DFT (r2SCAN) predicts that FeGe4P4 (P1) (remark: signs depend on the cell's orientation) has an EO coefficient r63 of 0.31 pm/V, an EO coefficient r52 of 0.30 pm/V, an EO coefficient r13 of 0.29 pm/V, an EO coefficient r42 of 0.29 pm/V, an EO coefficient r41 of 0.24 pm/V and an EO coefficient r53 of 0.10 pm/V. DFT (r2SCAN) predicts that La3ONS2 (C2/m) (at 600 K) has a median speed of the phonons responsible for heat conduction along the easiest heat-flow direction of 1.9 km s⁻¹ and a τ_median of heat carriers along the axis of largest κ of 7.7 ps.